First-principles data

[DFT-PBEsol] Ti5Si3 (P6_3/mcm), Sb-for-Ti substitution (15-fold site), 1 out of 20: substitution energy = 2.44 eV